First-principles data

Ti3AlC2 (P63/mmc), +3% shear strain between [1-100] and [0001] by GGA-PBEsol → electronic DOS in a window of about ±0.4 eV centered on the Fermi energy 0.325 states/eV per atom, total energy per atom referenced to zero strain 4.350 meV/atom, stress in shear 3.744 GPa